Simulation summary

Pb3SnSSe3 [Amm2, No. 38], neutral tin vacancy (V_{Sn}), 32-atom cell | HSE (remark: doubtful: the cells may differ in a second way, such as a distortion that only some of them made, so their differences needn't come from the stated change) | maximum atomic displacement in the host lattice 0.600 Å